compound	space group	system	method	mean U by linear response in r2SCAN [eV]	mean V to the ligands by linear response in r2SCAN [eV]
tetragonal AgFeBr4	P-42c, No. 112	element: Fe	r2SCAN+U+V	3.97	-0.15